[PBEsol] Be4CdSnS6 [No. 10]: lowest zone-centre optic mode frequency (negative when imaginary) = -207.3 cm-1
[PBEsol] Fe6PtNi [No. 123], P4/mmm order with 67% unlike pairs: cell volume per atom = 11.8 Å³/atom